DFT results

## cubic Ti12Zn3Sn (space group Im-3m, No. 229)
DFT-PBEsol results
density of states within about 0.4 eV of the Fermi level: 1.150 states/eV per atom
energy of mixing from Ti3Sn and Ti3Zn in the Pm-3m structure: -6.163 meV/atom

## monoclinic Rh5Pt7 (space group C2/m, No. 12), Pd(Pt) (next to 6 Pt and 6 Rh), 1 out of 21
optB88-vdW results
density of states within about 0.4 eV of the Fermi level: 1.613 states/eV per atom

## cubic IrPtSi (space group F-43m, No. 216), Ge(Si), 1 out of 8
vdW-DF3-opt1 results
density of states within about 0.4 eV of the Fermi level: 0.324 states/eV per atom

## rhombohedral Fe6IrGa (space group R-3m, No. 166)
DFT (r2SCAN) results
density of states within about 0.4 eV of the Fermi level: 0.475 states/eV per atom
spin polarisation near the Fermi level: -26.19 %
largest spin moment on one atom: 3.028 μB

## monoclinic RuCu4Al5 (space group Cm, No. 8), V(Al)⁰ (next to 5 Al, 4 Cu and 2 Ru), 30 atoms/cell
hybrid DFT (HSE06) results
density of states within about 0.4 eV of the Fermi level: 0.285 states/eV per atom

## monoclinic NbMo4SSe9 (space group Cm, No. 8)
rVV10 results
density of states within about 0.4 eV of the Fermi level: 0.398 states/eV per atom

## trigonal Ta5CdS12 (space group P31m, No. 157), middle pair
rVV10 results
density of states within about 0.4 eV of the Fermi level: 0.364 states/eV per atom

## alpha-TiAu
EV93 results
density of states within about 0.4 eV of the Fermi level: 0.577 states/eV per atom

## tetragonal Au4InSnSb2 (space group I4/mmm, No. 139), Pd(Au) (next to 2 In, 2 Sb and 2 Sn), 1 out of 16
DFT (r2SCAN) results
remark: doubtful
density of states within about 0.4 eV of the Fermi level: 0.459 states/eV per atom

## hexagonal Y2Rh3Si (space group P63/mmc, No. 194), V(Rh)⁰, 36 atoms/cell
optB86b-vdW results
density of states within about 0.4 eV of the Fermi level: 0.542 states/eV per atom

## hexagonal Hf3RhCoCuAl3 (space group P-6, No. 174)
DFT (LDA) results
remark: doubtful: the average over energy may be far from the value at the Fermi level itself, and can even change the other way
density of states within about 0.4 eV of the Fermi level: 0.427 states/eV per atom

## tetragonal IrCo4 (space group I4/mmm, No. 139), H(i)⁰, 25 atoms/cell
DFT-PBEsol results
density of states within about 0.4 eV of the Fermi level: 1.275 states/eV per atom
spin polarisation near the Fermi level: -28.49 %
net spin moment of the cell: 29.11 μB
largest spin moment on one atom: 1.702 μB

## trigonal Pt2BiTe3 (space group P-3m1, No. 164)
hybrid DFT (HSE06) results
density of states within about 0.4 eV of the Fermi level: 0.319 states/eV per atom

## tetragonal SrAcFeO4 (space group I4mm, No. 107), H(i)⁰, 35 atoms/cell
DFT-PBEsol results
density of states within about 0.4 eV of the Fermi level: 0.334 states/eV per atom
spin polarisation near the Fermi level: -56.19 %
net spin moment of the cell: 16.06 μB
largest spin moment on one atom: 2.893 μB

## rhombohedral Ti4Ir2Co (space group R-3m, No. 166), V(Ti)⁰ (7-fold site), 28 atoms/cell
hybrid DFT (HSE06) results
density of states within about 0.4 eV of the Fermi level: 0.494 states/eV per atom
spin polarisation near the Fermi level: 16.36 %
largest spin moment on one atom: 1.842 μB

## trigonal W5CrN6 (space group P3m1, No. 156)
DFT-PBEsol results
density of states within about 0.4 eV of the Fermi level: 0.623 states/eV per atom
spin polarisation near the Fermi level: 5.05 %
largest spin moment on one atom: 1.464 μB